Relaxed structures from a DFT study of atomic H adsorbed on Mo(321) precovered with 2.4 acac per nm²

They can include metastable forms and reference structures, such as a clean host or a free molecule. Learned potentials proposed many of the starting structures, and made any amorphous part.

A slab (C20H28Mo99O8), relaxed in rev-vdW-DF2 with the first 45 atoms held:
155
Lattice="13.6343 0 0 -5.9991 12.2436 0 0 0 30" pbc="T T F"
Mo 0 0 6
Mo 2.363 1.36 6
Mo 4.727 2.721 6
Mo 7.09 4.081 6
Mo 9.453 5.442 6
Mo -1.818 6.802 6
Mo 0.545 8.162 6
Mo 2.909 9.523 6
Mo 5.272 10.883 6
Mo 9.271 0.291 6.841
Mo 11.635 1.652 6.841
Mo 0.364 3.012 6.841
Mo 2.727 4.373 6.841
Mo 5.09 5.733 6.841
Mo 7.453 7.093 6.841
Mo -3.818 8.454 6.841
Mo -1.454 9.814 6.841
Mo 0.909 11.175 6.841
Mo 4.908 0.583 7.683
Mo 7.272 1.943 7.683
Mo 9.635 3.304 7.683
Mo -1.636 4.664 7.683
Mo 0.727 6.025 7.683
Mo 3.09 7.385 7.683
Mo 5.454 8.745 7.683
Mo 7.817 10.106 7.683
Mo -3.454 11.466 7.683
Mo 0.545 0.875 8.525
Mo 2.909 2.235 8.525
Mo 5.272 3.595 8.525
Mo 7.635 4.956 8.525
Mo 9.998 6.316 8.525
Mo -1.272 7.677 8.525
Mo 1.091 9.037 8.525
Mo 3.454 10.397 8.525
Mo 5.817 11.758 8.525
Mo 9.817 1.166 9.366
Mo 12.18 2.526 9.366
Mo 0.909 3.887 9.366
Mo 3.272 5.247 9.366
Mo 5.636 6.608 9.366
Mo 7.999 7.968 9.366
Mo -3.272 9.328 9.366
Mo -0.909 10.689 9.366
Mo 1.454 12.049 9.366
Mo 3.079 0.123 10.221
Mo 5.452 1.476 10.222
Mo 7.824 2.828 10.222
Mo 10.175 4.188 10.22
Mo -1.1 5.563 10.224
Mo 1.268 6.918 10.225
Mo 3.63 8.281 10.223
Mo 5.999 9.624 10.219
Mo -5.282 11.003 10.213
Mo 12.378 0.394 11.025
Mo 8.215 5.848 11.041
Mo -3.079 7.198 11.027
Mo 4.021 11.297 11.043
Mo 1.101 1.784 11.071
Mo 3.471 3.154 11.069
Mo 5.847 4.502 11.068
Mo -0.718 8.587 11.081
Mo 1.657 9.95 11.077
Mo 7.991 0.684 11.896
Mo 10.366 2.047 11.911
Mo -0.925 3.405 11.881
Mo 1.433 4.781 11.878
Mo 3.803 6.156 11.913
Mo 6.187 7.478 11.851
Mo 8.544 8.848 11.908
Mo -2.749 10.211 11.874
Mo -0.398 11.587 11.868
Mo 6.545 10.467 12.743
Mo 3.666 0.961 12.768
Mo 6.017 2.313 12.758
Mo 8.38 3.696 12.787
Mo 10.77 5.047 12.765
Mo -0.524 6.406 12.787
Mo 1.816 7.763 12.766
Mo 4.217 9.148 12.775
Mo -4.694 11.869 12.791
Mo 12.903 1.242 13.523
Mo 1.635 2.662 13.459
Mo 3.945 3.984 13.456
Mo 6.3 5.351 13.454
Mo -2.557 8.056 13.529
Mo -0.202 9.469 13.46
Mo 2.102 10.815 13.454
Mo 8.712 6.757 13.567
Mo 4.524 12.214 13.567
Mo 10.869 2.995 14.304
Mo 4.433 7.029 14.268
Mo 6.716 8.312 14.334
Mo -4.607 9.829 14.28
Mo -2.163 10.989 14.349
Mo 6.139 0.217 14.387
Mo 8.538 1.613 14.357
Mo -0.298 4.186 14.358
Mo 1.973 5.647 14.376
C 11.872 0.555 15.601
C 9.991 7.42 15.6
C -0.782 1.648 15.733
C -2.663 8.509 15.743
C 10.407 0.645 15.811
O -1.282 2.969 15.839
C 8.512 7.505 15.806
O -3.174 9.822 15.85
O 7.092 1.316 15.898
O 9.888 1.962 15.926
H 10.392 6.46 15.944
O 3.132 6.587 15.897
O 7.95 8.816 15.911
H 6.286 11.833 15.916
O 0.721 5.228 15.986
O -1.144 12.011 15.975
H 0.81 0.391 16.441
H -1.004 7.303 16.404
H 1.206 2.127 16.469
H -0.711 9.049 16.515
C 0.401 1.391 16.64
C -1.474 8.264 16.647
H 4.252 10.931 16.686
H 8.424 5.582 16.765
H 6.894 6.49 16.837
H 2.764 11.89 16.837
H 7.415 3.71 16.936
C 7.99 6.584 16.89
C 3.861 11.943 16.864
C 6.708 1.732 17.087
C 4.729 0.214 17.206
C 2.885 6.832 17.168
C 0.749 5.523 17.27
H 3.973 8.658 17.288
H -3.351 12.037 17.437
H -1.345 5.224 17.604
C 5.602 1.172 17.728
H 0.092 1.447 17.703
H 8.543 2.626 17.75
C 7.475 2.873 17.655
H -1.787 8.253 17.711
C 1.768 6.306 17.821
H 4.877 7.244 17.838
C 3.878 7.712 17.849
H 10.174 0.027 17.875
H 8.268 6.972 17.889
C -2.412 11.917 17.998
C -0.382 4.994 18.089
H -0.333 3.896 18.151
H -2.295 10.834 18.158
H 7.067 3.193 18.622
H 5.381 1.54 18.73
H 1.674 6.542 18.881
H 3.591 7.927 18.885
H 3.504 0.179 18.967
H -0.371 5.417 19.101

A slab (C20H28Mo99O8), relaxed in rev-vdW-DF2 with the first 45 atoms held:
155
Lattice="13.6343 0 0 -5.9991 12.2436 0 0 0 30" pbc="T T F"
Mo 0 0 6
Mo 2.363 1.36 6
Mo 4.727 2.721 6
Mo 7.09 4.081 6
Mo 9.453 5.442 6
Mo -1.818 6.802 6
Mo 0.545 8.162 6
Mo 2.909 9.523 6
Mo 5.272 10.883 6
Mo 9.271 0.291 6.841
Mo 11.635 1.652 6.841
Mo 0.364 3.012 6.841
Mo 2.727 4.373 6.841
Mo 5.09 5.733 6.841
Mo 7.453 7.093 6.841
Mo -3.818 8.454 6.841
Mo -1.454 9.814 6.841
Mo 0.909 11.175 6.841
Mo 4.908 0.583 7.683
Mo 7.272 1.943 7.683
Mo 9.635 3.304 7.683
Mo -1.636 4.664 7.683
Mo 0.727 6.025 7.683
Mo 3.09 7.385 7.683
Mo 5.454 8.745 7.683
Mo 7.817 10.106 7.683
Mo -3.454 11.466 7.683
Mo 0.545 0.875 8.525
Mo 2.909 2.235 8.525
Mo 5.272 3.595 8.525
Mo 7.635 4.956 8.525
Mo 9.998 6.316 8.525
Mo -1.272 7.677 8.525
Mo 1.091 9.037 8.525
Mo 3.454 10.397 8.525
Mo 5.817 11.758 8.525
Mo 9.817 1.166 9.366
Mo 12.18 2.526 9.366
Mo 0.909 3.887 9.366
Mo 3.272 5.247 9.366
Mo 5.636 6.608 9.366
Mo 7.999 7.968 9.366
Mo -3.272 9.328 9.366
Mo -0.909 10.689 9.366
Mo 1.454 12.049 9.366
Mo 3.079 0.123 10.221
Mo 5.452 1.476 10.222
Mo 7.824 2.828 10.222
Mo 10.175 4.188 10.22
Mo -1.1 5.563 10.224
Mo 1.268 6.918 10.225
Mo 3.63 8.281 10.223
Mo 5.999 9.624 10.219
Mo -5.282 11.003 10.212
Mo 12.378 0.394 11.025
Mo 8.215 5.848 11.041
Mo -3.079 7.198 11.027
Mo 4.021 11.298 11.043
Mo 1.101 1.784 11.071
Mo 3.471 3.154 11.069
Mo 5.847 4.502 11.068
Mo -0.718 8.587 11.081
Mo 1.658 9.95 11.077
Mo 7.991 0.684 11.896
Mo 10.366 2.047 11.912
Mo -0.925 3.405 11.881
Mo 1.433 4.781 11.878
Mo 3.803 6.156 11.913
Mo 6.187 7.478 11.851
Mo 8.544 8.848 11.908
Mo -2.749 10.211 11.874
Mo -0.398 11.587 11.868
Mo 6.545 10.468 12.743
Mo 3.666 0.961 12.768
Mo 6.017 2.313 12.758
Mo 8.38 3.696 12.787
Mo 10.771 5.048 12.765
Mo -0.524 6.406 12.787
Mo 1.816 7.763 12.765
Mo 4.217 9.149 12.775
Mo -4.694 11.868 12.791
Mo 12.903 1.243 13.523
Mo 1.635 2.661 13.458
Mo 3.945 3.984 13.456
Mo 6.299 5.351 13.454
Mo -2.557 8.056 13.529
Mo -0.202 9.47 13.459
Mo 2.103 10.816 13.455
Mo 8.712 6.757 13.566
Mo 4.524 12.213 13.567
Mo 10.87 2.995 14.303
Mo 4.432 7.029 14.268
Mo 6.715 8.311 14.334
Mo -4.608 9.829 14.279
Mo -2.163 10.989 14.349
Mo 6.138 0.218 14.387
Mo 8.538 1.614 14.357
Mo -0.298 4.186 14.357
Mo 1.973 5.646 14.376
C 11.873 0.555 15.602
C 9.99 7.421 15.6
C -0.781 1.649 15.733
C -2.664 8.511 15.743
C 10.408 0.645 15.811
O -1.282 2.969 15.839
C 8.511 7.506 15.806
O -3.176 9.824 15.849
O 7.093 1.314 15.9
O 9.889 1.963 15.925
H 10.391 6.461 15.946
O 3.129 6.592 15.896
O 7.949 8.816 15.911
H 6.287 11.834 15.916
O 0.72 5.229 15.986
O -1.145 12.01 15.974
H 0.813 0.392 16.44
H -1.004 7.306 16.402
H 1.206 2.128 16.469
H -0.713 9.052 16.514
C 0.402 1.392 16.64
C -1.475 8.266 16.646
H 4.256 10.934 16.69
H 8.416 5.579 16.756
H 6.892 6.495 16.837
H 2.765 11.89 16.837
C 7.989 6.583 16.887
C 3.862 11.945 16.866
H 7.399 3.71 16.962
C 6.711 1.724 17.092
C 4.73 0.208 17.208
C 2.876 6.847 17.163
C 0.745 5.53 17.268
H 3.936 8.688 17.274
H -3.351 12.041 17.442
H -1.348 5.227 17.6
C 5.605 1.162 17.733
H 0.093 1.446 17.703
H 8.55 2.622 17.74
C 7.478 2.862 17.666
H -1.788 8.255 17.71
C 1.759 6.321 17.817
H 4.865 7.29 17.824
C 3.859 7.742 17.838
H 10.174 0.033 17.876
H 8.271 6.965 17.887
C -2.411 11.91 17.998
C -0.385 5.001 18.087
H -2.3 10.825 18.148
H -0.335 3.903 18.154
H 7.084 3.164 18.644
H 5.387 1.525 18.736
H 1.661 6.564 18.875
H 3.574 7.957 18.875
H 3.511 0.165 18.973
H -0.376 5.428 19.098

A slab (C20H28Mo99O8), relaxed in rev-vdW-DF2 with the first 45 atoms held:
155
Lattice="13.6343 0 0 -5.9991 12.2436 0 0 0 30" pbc="T T F"
Mo 0 0 6
Mo 2.363 1.36 6
Mo 4.727 2.721 6
Mo 7.09 4.081 6
Mo 9.453 5.442 6
Mo -1.818 6.802 6
Mo 0.545 8.162 6
Mo 2.909 9.523 6
Mo 5.272 10.883 6
Mo 9.271 0.291 6.841
Mo 11.635 1.652 6.841
Mo 0.364 3.012 6.841
Mo 2.727 4.373 6.841
Mo 5.09 5.733 6.841
Mo 7.453 7.093 6.841
Mo -3.818 8.454 6.841
Mo -1.454 9.814 6.841
Mo 0.909 11.175 6.841
Mo 4.908 0.583 7.683
Mo 7.272 1.943 7.683
Mo 9.635 3.304 7.683
Mo -1.636 4.664 7.683
Mo 0.727 6.025 7.683
Mo 3.09 7.385 7.683
Mo 5.454 8.745 7.683
Mo 7.817 10.106 7.683
Mo -3.454 11.466 7.683
Mo 0.545 0.875 8.525
Mo 2.909 2.235 8.525
Mo 5.272 3.595 8.525
Mo 7.635 4.956 8.525
Mo 9.998 6.316 8.525
Mo -1.272 7.677 8.525
Mo 1.091 9.037 8.525
Mo 3.454 10.397 8.525
Mo 5.817 11.758 8.525
Mo 9.817 1.166 9.366
Mo 12.18 2.526 9.366
Mo 0.909 3.887 9.366
Mo 3.272 5.247 9.366
Mo 5.636 6.608 9.366
Mo 7.999 7.968 9.366
Mo -3.272 9.328 9.366
Mo -0.909 10.689 9.366
Mo 1.454 12.049 9.366
Mo 3.084 0.124 10.2
Mo 5.453 1.479 10.221
Mo 7.826 2.829 10.222
Mo 10.173 4.2 10.224
Mo -1.1 5.562 10.223
Mo 1.271 6.919 10.226
Mo 3.635 8.278 10.219
Mo 6.002 9.629 10.231
Mo -5.276 10.999 10.212
Mo 12.373 0.395 11.019
Mo 8.204 5.851 11.037
Mo 4.022 11.292 11.045
Mo 1.109 1.773 11.071
Mo 3.478 3.155 11.066
Mo 5.845 4.505 11.073
Mo -3.079 7.217 11.082
Mo -0.717 8.579 11.068
Mo 1.666 9.947 11.072
Mo -2.744 10.211 11.85
Mo 7.994 0.676 11.888
Mo 10.368 2.041 11.908
Mo -0.918 3.403 11.874
Mo 1.431 4.78 11.875
Mo 3.805 6.151 11.916
Mo 6.181 7.477 11.86
Mo 8.546 8.86 11.947
Mo -0.397 11.578 11.862
Mo 6.556 10.508 12.723
Mo 3.659 0.957 12.762
Mo 6.027 2.31 12.754
Mo 8.377 3.675 12.78
Mo 10.778 5.042 12.766
Mo -0.516 6.405 12.78
Mo 1.805 7.766 12.751
Mo 4.23 9.144 12.774
Mo -4.71 11.872 12.774
Mo 1.636 2.654 13.45
Mo -0.235 9.473 13.448
Mo 12.902 1.24 13.525
Mo 3.941 3.987 13.454
Mo 6.316 5.35 13.465
Mo 8.684 6.687 13.546
Mo 2.11 10.814 13.45
Mo -2.524 8.138 13.553
Mo 4.526 12.205 13.572
Mo 10.873 2.987 14.29
Mo 4.397 7.056 14.294
Mo -4.464 9.738 14.305
Mo -2.212 11.133 14.306
Mo 6.173 0.204 14.375
Mo 8.538 1.593 14.366
Mo -0.299 4.17 14.357
Mo 1.968 5.604 14.365
Mo 6.662 8.244 14.382
O -3.318 8.248 15.508
C 11.862 0.565 15.583
C 9.634 7.023 15.624
C -0.786 1.656 15.728
C 10.396 0.677 15.819
O -1.29 2.975 15.839
O 7.082 1.31 15.905
O 9.884 2 15.922
H -2.192 5.897 15.93
O 2.983 6.762 15.855
O 7.768 9.494 15.856
H 6.268 11.843 15.908
O 0.76 5.127 16.006
C 8.225 7.101 16
O -1.135 11.956 15.96
H 0.789 0.386 16.441
H 9.954 5.019 16.387
C 10.447 6.004 16.389
H 7.835 6.176 16.437
C 7.475 8.264 16.407
H 2.638 9.352 16.449
H 1.195 2.122 16.487
C 0.386 1.387 16.645
H 4.294 11.012 16.791
H 7.339 3.72 16.946
C 2.446 7.32 16.925
H 2.783 11.945 16.915
C 3.88 12.02 16.922
C 6.674 1.718 17.091
C 4.735 0.145 17.198
C 0.673 5.591 17.234
C 2.961 8.668 17.261
H 4.059 8.682 17.253
H -3.062 6.337 17.439
H -3.349 12.002 17.45
C 1.416 6.703 17.636
C 5.58 1.123 17.726
H 0.065 1.439 17.705
C 7.413 2.878 17.662
H -1.17 4.564 17.652
C 6.72 8.3 17.703
H 6.008 9.138 17.709
H 8.487 2.654 17.76
H 10.201 0.165 17.907
H 6.179 7.359 17.874
H -2.294 10.683 17.969
C -2.395 11.782 17.959
C -0.252 4.878 18.165
H 2.578 9.04 18.22
H 0.231 3.955 18.528
H 7.421 8.452 18.545
H 6.998 3.185 18.63
H 1.153 7.148 18.596
H 5.35 1.475 18.731
H -0.493 5.504 19.034
H -2.442 12.153 18.989

A slab (C20H29Mo99O8), relaxed in rev-vdW-DF2 with the first 45 atoms held:
156
Lattice="13.6343 0 0 -5.9991 12.2436 0 0 0 27.5" pbc="T T F"
Mo 0 0 6
Mo 2.363 1.36 6
Mo 4.727 2.721 6
Mo 7.09 4.081 6
Mo 9.453 5.442 6
Mo -1.818 6.802 6
Mo 0.545 8.162 6
Mo 2.909 9.523 6
Mo 5.272 10.883 6
Mo 9.271 0.291 6.841
Mo 11.635 1.652 6.841
Mo 0.364 3.012 6.841
Mo 2.727 4.373 6.841
Mo 5.09 5.733 6.841
Mo 7.453 7.093 6.841
Mo -3.818 8.454 6.841
Mo -1.454 9.814 6.841
Mo 0.909 11.175 6.841
Mo 4.908 0.583 7.683
Mo 7.272 1.943 7.683
Mo 9.635 3.304 7.683
Mo -1.636 4.664 7.683
Mo 0.727 6.025 7.683
Mo 3.09 7.385 7.683
Mo 5.454 8.745 7.683
Mo 7.817 10.106 7.683
Mo -3.454 11.466 7.683
Mo 0.545 0.875 8.525
Mo 2.909 2.235 8.525
Mo 5.272 3.595 8.525
Mo 7.635 4.956 8.525
Mo 9.998 6.316 8.525
Mo -1.272 7.677 8.525
Mo 1.091 9.037 8.525
Mo 3.454 10.397 8.525
Mo 5.817 11.758 8.525
Mo 9.817 1.166 9.366
Mo 12.18 2.526 9.366
Mo 0.909 3.887 9.366
Mo 3.272 5.247 9.366
Mo 5.636 6.608 9.366
Mo 7.999 7.968 9.366
Mo -3.272 9.328 9.366
Mo -0.909 10.689 9.366
Mo 1.454 12.049 9.366
Mo 3.08 0.123 10.223
Mo 5.451 1.475 10.223
Mo 7.823 2.827 10.222
Mo 10.173 4.188 10.218
Mo -1.1 5.562 10.221
Mo 1.267 6.917 10.225
Mo 3.628 8.28 10.222
Mo 6 9.624 10.22
Mo -5.279 11.005 10.214
Mo 12.376 0.394 11.024
Mo 8.214 5.847 11.041
Mo -3.079 7.199 11.025
Mo 4.021 11.296 11.042
Mo 1.098 1.787 11.075
Mo 3.47 3.157 11.075
Mo 5.846 4.503 11.068
Mo -0.718 8.588 11.081
Mo 1.659 9.949 11.074
Mo 7.998 0.68 11.893
Mo 10.367 2.045 11.91
Mo -0.928 3.408 11.876
Mo 1.43 4.781 11.883
Mo 3.805 6.16 11.909
Mo 6.187 7.475 11.852
Mo 8.546 8.846 11.908
Mo -2.747 10.214 11.875
Mo -0.391 11.586 11.869
Mo 6.543 10.465 12.743
Mo 3.665 0.947 12.78
Mo 6.041 2.309 12.753
Mo 8.388 3.697 12.787
Mo 10.773 5.046 12.764
Mo -0.527 6.409 12.783
Mo 1.821 7.761 12.766
Mo 4.218 9.146 12.774
Mo -4.703 11.861 12.788
Mo 12.901 1.243 13.523
Mo 1.603 2.666 13.483
Mo 3.973 3.983 13.468
Mo 6.303 5.347 13.455
Mo -2.558 8.053 13.532
Mo -0.201 9.469 13.458
Mo 2.105 10.815 13.455
Mo 8.715 6.756 13.567
Mo 4.522 12.21 13.569
H 3.32 2.259 14.294
Mo 10.873 2.991 14.304
Mo 4.429 7.019 14.267
Mo 6.715 8.308 14.332
Mo -4.606 9.83 14.279
Mo 6.152 0.213 14.389
Mo 8.544 1.608 14.359
Mo -0.302 4.189 14.362
Mo 1.968 5.653 14.371
Mo -2.157 10.975 14.353
C 11.872 0.552 15.599
C 9.987 7.422 15.602
C -0.782 1.645 15.738
C -2.667 8.512 15.745
C 10.406 0.644 15.812
O -1.282 2.965 15.842
C 8.508 7.509 15.806
O 7.097 1.315 15.901
O 9.891 1.963 15.927
O 3.132 6.586 15.897
O 7.947 8.82 15.909
O -3.177 9.825 15.855
H 6.285 11.83 15.914
O 0.715 5.234 15.983
H 10.387 6.463 15.951
O -1.148 12.02 15.968
H 0.811 0.388 16.445
H -1.009 7.304 16.407
H 1.199 2.125 16.491
H -0.717 9.05 16.522
C 0.397 1.385 16.65
C -1.48 8.264 16.651
H 4.252 10.933 16.692
H 8.412 5.585 16.762
H 6.887 6.499 16.837
H 2.766 11.895 16.848
C 7.983 6.588 16.889
C 3.864 11.946 16.871
H 7.425 3.705 16.952
C 6.713 1.729 17.091
C 4.725 0.222 17.201
C 2.882 6.836 17.165
C 0.745 5.528 17.268
H 3.945 8.676 17.29
H -3.357 12.047 17.427
H -1.348 5.225 17.603
C 5.602 1.173 17.727
H 0.08 1.429 17.711
C 7.484 2.864 17.665
H -1.795 8.251 17.714
H 8.551 2.613 17.758
C 1.763 6.312 17.818
H 4.875 7.27 17.818
C 3.869 7.723 17.844
H 10.183 0.032 17.878
H 8.263 6.974 17.888
C -2.419 11.927 17.99
C -0.385 4.997 18.088
H -0.334 3.898 18.151
H -2.303 10.844 18.152
H 7.078 3.179 18.634
H 5.38 1.539 18.729
H 1.668 6.549 18.878
H 3.591 7.927 18.885
H 3.495 0.19 18.958
H -0.373 5.42 19.099

A slab (C20H29Mo99O8), relaxed in rev-vdW-DF2 with the first 45 atoms held:
156
Lattice="13.6343 0 0 -5.9991 12.2436 0 0 0 27.5" pbc="T T F"
Mo 0 0 6
Mo 2.363 1.36 6
Mo 4.727 2.721 6
Mo 7.09 4.081 6
Mo 9.453 5.442 6
Mo -1.818 6.802 6
Mo 0.545 8.162 6
Mo 2.909 9.523 6
Mo 5.272 10.883 6
Mo 9.271 0.291 6.841
Mo 11.635 1.652 6.841
Mo 0.364 3.012 6.841
Mo 2.727 4.373 6.841
Mo 5.09 5.733 6.841
Mo 7.453 7.093 6.841
Mo -3.818 8.454 6.841
Mo -1.454 9.814 6.841
Mo 0.909 11.175 6.841
Mo 4.908 0.583 7.683
Mo 7.272 1.943 7.683
Mo 9.635 3.304 7.683
Mo -1.636 4.664 7.683
Mo 0.727 6.025 7.683
Mo 3.09 7.385 7.683
Mo 5.454 8.745 7.683
Mo 7.817 10.106 7.683
Mo -3.454 11.466 7.683
Mo 0.545 0.875 8.525
Mo 2.909 2.235 8.525
Mo 5.272 3.595 8.525
Mo 7.635 4.956 8.525
Mo 9.998 6.316 8.525
Mo -1.272 7.677 8.525
Mo 1.091 9.037 8.525
Mo 3.454 10.397 8.525
Mo 5.817 11.758 8.525
Mo 9.817 1.166 9.366
Mo 12.18 2.526 9.366
Mo 0.909 3.887 9.366
Mo 3.272 5.247 9.366
Mo 5.636 6.608 9.366
Mo 7.999 7.968 9.366
Mo -3.272 9.328 9.366
Mo -0.909 10.689 9.366
Mo 1.454 12.049 9.366
Mo 3.079 0.122 10.22
Mo 5.452 1.481 10.223
Mo 7.822 2.831 10.224
Mo 10.171 4.189 10.221
Mo -1.104 5.562 10.223
Mo 1.264 6.919 10.22
Mo 3.632 8.278 10.224
Mo 6.001 9.623 10.225
Mo -5.281 11.003 10.211
Mo 12.375 0.392 11.023
Mo 8.212 5.853 11.046
Mo -3.08 7.198 11.025
Mo 4.02 11.296 11.042
Mo 1.102 1.786 11.071
Mo 3.47 3.15 11.069
Mo 5.843 4.507 11.069
Mo -0.718 8.587 11.077
Mo 1.659 9.948 11.076
Mo 7.989 0.684 11.895
Mo 10.366 2.046 11.909
Mo -0.93 3.402 11.878
Mo 1.429 4.781 11.87
Mo 3.779 6.142 11.886
Mo 6.182 7.478 11.879
Mo 8.553 8.85 11.904
Mo -2.744 10.213 11.87
Mo -0.393 11.588 11.865
Mo 6.552 10.47 12.74
Mo 3.668 0.964 12.766
Mo 6.013 2.318 12.755
Mo 8.373 3.696 12.785
Mo 10.767 5.046 12.762
Mo -0.525 6.402 12.78
Mo 1.824 7.751 12.771
Mo 4.212 9.134 12.783
Mo -4.694 11.866 12.787
Mo 12.901 1.237 13.52
Mo 1.63 2.665 13.455
Mo 3.937 4.013 13.453
Mo 6.291 5.368 13.454
Mo -2.553 8.059 13.521
Mo -0.199 9.466 13.462
Mo 2.104 10.806 13.453
Mo 8.717 6.762 13.576
Mo 4.522 12.21 13.56
Mo 10.866 2.992 14.303
Mo -0.31 4.172 14.35
Mo 4.385 7.039 14.35
Mo 6.719 8.323 14.344
Mo -4.592 9.817 14.285
Mo -2.146 10.994 14.344
Mo 6.139 0.215 14.383
Mo 8.537 1.615 14.351
Mo 1.972 5.661 14.396
C 11.864 0.543 15.597
C -3.613 7.427 15.584
C -0.789 1.635 15.729
H 5.477 7.808 15.65
C -2.629 8.517 15.736
C 10.399 0.638 15.807
O -1.287 2.956 15.836
C 8.546 7.524 15.823
O -3.141 9.828 15.848
O 7.085 1.332 15.886
O 9.883 1.957 15.925
H 10.422 6.466 15.928
O 8.005 8.841 15.903
H 6.274 11.821 15.912
O 0.676 5.218 15.976
O 3.061 6.583 15.951
O -1.142 12.025 15.975
H 0.805 0.378 16.434
H -0.974 7.309 16.404
H 1.197 2.114 16.47
H -0.684 9.055 16.524
C 0.394 1.376 16.637
C -1.447 8.268 16.647
H 4.231 10.92 16.671
H 7.358 3.764 16.846
H 8.47 5.626 16.829
H 2.751 11.893 16.832
C 3.849 11.935 16.857
H 6.964 6.569 16.963
C 8.06 6.638 16.952
C 6.684 1.782 17.057
C 4.72 0.25 17.197
C 2.801 6.809 17.224
C 0.669 5.496 17.264
H 3.865 8.646 17.421
H -3.356 12.047 17.421
H -1.435 5.203 17.539
C 7.432 2.95 17.591
C 5.578 1.228 17.704
H 0.083 1.426 17.7
H 8.504 2.723 17.693
H -1.768 8.255 17.708
C 1.675 6.269 17.849
H 10.168 0.01 17.868
H 8.404 7.042 17.923
H 4.777 7.229 17.935
C 3.771 7.68 17.945
C -0.486 4.968 18.049
C -2.419 11.953 17.991
H -0.446 3.869 18.111
H -2.287 10.875 18.174
H 7.02 3.295 18.547
H 5.346 1.618 18.695
H 3.482 0.233 18.95
H 1.559 6.489 18.91
H 3.46 7.853 18.982
H -0.5 5.39 19.062

A slab (C20H29Mo99O8), relaxed in rev-vdW-DF2 with the first 45 atoms held:
156
Lattice="13.6343 0 0 -5.9991 12.2436 0 0 0 27.5" pbc="T T F"
Mo 0 0 6
Mo 2.363 1.36 6
Mo 4.727 2.721 6
Mo 7.09 4.081 6
Mo 9.453 5.442 6
Mo -1.818 6.802 6
Mo 0.545 8.162 6
Mo 2.909 9.523 6
Mo 5.272 10.883 6
Mo 9.271 0.291 6.841
Mo 11.635 1.652 6.841
Mo 0.364 3.012 6.841
Mo 2.727 4.373 6.841
Mo 5.09 5.733 6.841
Mo 7.453 7.093 6.841
Mo -3.818 8.454 6.841
Mo -1.454 9.814 6.841
Mo 0.909 11.175 6.841
Mo 4.908 0.583 7.683
Mo 7.272 1.943 7.683
Mo 9.635 3.304 7.683
Mo -1.636 4.664 7.683
Mo 0.727 6.025 7.683
Mo 3.09 7.385 7.683
Mo 5.454 8.745 7.683
Mo 7.817 10.106 7.683
Mo -3.454 11.466 7.683
Mo 0.545 0.875 8.525
Mo 2.909 2.235 8.525
Mo 5.272 3.595 8.525
Mo 7.635 4.956 8.525
Mo 9.998 6.316 8.525
Mo -1.272 7.677 8.525
Mo 1.091 9.037 8.525
Mo 3.454 10.397 8.525
Mo 5.817 11.758 8.525
Mo 9.817 1.166 9.366
Mo 12.18 2.526 9.366
Mo 0.909 3.887 9.366
Mo 3.272 5.247 9.366
Mo 5.636 6.608 9.366
Mo 7.999 7.968 9.366
Mo -3.272 9.328 9.366
Mo -0.909 10.689 9.366
Mo 1.454 12.049 9.366
Mo 3.079 0.122 10.22
Mo 5.452 1.481 10.223
Mo 7.822 2.831 10.224
Mo 10.171 4.189 10.221
Mo -1.104 5.562 10.223
Mo 1.264 6.919 10.22
Mo 3.632 8.278 10.225
Mo 6.001 9.623 10.225
Mo -5.281 11.003 10.211
Mo 12.376 0.392 11.023
Mo 8.212 5.853 11.046
Mo -3.08 7.198 11.025
Mo 4.021 11.296 11.042
Mo 1.102 1.785 11.071
Mo 3.47 3.15 11.069
Mo 5.843 4.507 11.07
Mo -0.717 8.587 11.078
Mo 1.659 9.948 11.076
Mo 7.989 0.684 11.896
Mo 10.366 2.046 11.909
Mo -0.93 3.402 11.878
Mo 1.429 4.78 11.87
Mo 3.779 6.141 11.886
Mo 6.181 7.478 11.879
Mo 8.553 8.85 11.904
Mo -2.744 10.213 11.87
Mo -0.393 11.588 11.865
Mo 6.553 10.469 12.74
Mo 3.668 0.963 12.766
Mo 6.013 2.318 12.756
Mo 8.374 3.696 12.786
Mo 10.767 5.046 12.762
Mo -0.524 6.402 12.78
Mo 1.824 7.751 12.771
Mo 4.212 9.134 12.783
Mo -4.694 11.865 12.787
Mo 12.902 1.237 13.518
Mo 1.63 2.664 13.455
Mo 3.937 4.013 13.454
Mo 6.29 5.368 13.454
Mo -2.553 8.058 13.52
Mo -0.199 9.467 13.462
Mo 2.104 10.805 13.453
Mo 8.717 6.762 13.575
Mo 4.523 12.209 13.559
Mo 10.867 2.99 14.303
Mo -0.31 4.171 14.349
Mo 6.718 8.325 14.344
Mo -4.592 9.816 14.285
Mo -2.146 10.994 14.344
Mo 6.14 0.217 14.385
Mo 8.537 1.614 14.352
Mo 1.972 5.661 14.396
Mo 4.385 7.039 14.351
C 11.87 0.54 15.596
C -3.612 7.424 15.585
H 5.472 7.816 15.649
C -0.785 1.633 15.729
C -2.628 8.514 15.735
C 10.405 0.632 15.806
O -1.285 2.953 15.836
C 8.547 7.519 15.82
O -3.14 9.825 15.848
O 7.091 1.324 15.892
O 9.887 1.95 15.923
H 10.424 6.463 15.927
O 8.006 8.835 15.903
H 6.282 11.818 15.909
O 0.677 5.217 15.975
O 3.06 6.584 15.951
O -1.141 12.021 15.975
H 0.81 0.376 16.433
H -0.973 7.305 16.399
H 1.202 2.112 16.465
H -0.68 9.051 16.517
C 0.399 1.375 16.634
C -1.444 8.265 16.643
H 4.241 10.913 16.669
H 8.464 5.613 16.811
H 2.758 11.881 16.828
H 7.405 3.729 16.91
C 8.057 6.626 16.942
C 3.856 11.927 16.855
H 6.96 6.56 16.95
C 6.705 1.75 17.077
C 4.73 0.229 17.204
C 2.799 6.809 17.225
C 0.669 5.493 17.264
H 3.849 8.653 17.428
H -3.349 12.05 17.437
H -1.434 5.198 17.538
C 7.47 2.897 17.635
C 5.6 1.192 17.721
H 0.09 1.427 17.698
H 8.539 2.652 17.728
H -1.762 8.252 17.705
C 1.674 6.268 17.85
H 10.173 0.003 17.866
H 8.4 7.021 17.917
H 4.776 7.24 17.929
C 3.767 7.682 17.947
C -0.486 4.964 18.049
C -2.41 11.931 17.997
H -0.444 3.865 18.11
H -2.291 10.849 18.158
H 7.065 3.223 18.6
H 5.378 1.566 18.721
H 1.557 6.487 18.911
H 3.506 0.194 18.966
H 3.459 7.847 18.986
H -0.5 5.385 19.061
